rev-vdW-DF2 predicts that MoO₂Cl(a) → MoO₂(a) + Cl(a) on the Mo(111) facet has a transition-state Mo–Cl bond length for the bond being broken of 3.59 angstrom, an imaginary frequency of the transition state (magnitude, rigid slab) of 48 cm-1, a net charge on the adsorbate at the saddle point (Bader partitioning) of -1.99 e and a ΔE_ZPE‡ for the forward reaction of -0.02 eV.
rev-vdW-DF2 predicts that MoCl₂(ads) → MoCl(ads) + Cl(ads) on Si-terminated Mo₃Si(110) has a transition-state Mo–Cl bond length for the bond being broken of 4.00 angstrom, an imaginary frequency of the transition state (magnitude, rigid slab) of 58 cm-1, a net charge on the adsorbate at the saddle point (Bader partitioning) of -0.48 e and a ΔE_ZPE‡ for the forward reaction of -0.01 eV.
rev-vdW-DF2 predicts that MoO₂Cl₂* dissociation into MoO₂Cl* and Cl* on the Si-terminated (112) surface of tetragonal MoSi₂ with 12.1 preadsorbed O atoms per nm² (surface cell area 1.24 nm²) (remark: the layer has a lower arrangement that the search missed; the saddle has no imaginary mode on a rigid slab; the surface itself rearranges; the layer rearranges into a higher form than its reference, and a lower one may exist; may include a further rebuilding of the surface; DFT didn't follow the whole path) has a transition-state Mo–Cl bond length for the bond being broken of 3.05 angstrom, a net charge on the adsorbate at the saddle point (Bader partitioning) of -1.63 e and a ΔE_ZPE‡ for the forward reaction of 0.02 eV.
rev-vdW-DF2 predicts that MoO(NH)(OH)Cl₂* → MoO(NH)(OH)Cl* + Cl* on the Mo/N-terminated β-Mo₂N(001) surface has a transition-state Mo–Cl bond length for the bond being broken of 3.15 angstrom, an imaginary frequency of the transition state (magnitude, rigid slab) of 64 cm-1, a net charge on the adsorbate at the saddle point (Bader partitioning) of -1.68 e and a ΔE_ZPE‡ for the forward reaction of -0.01 eV.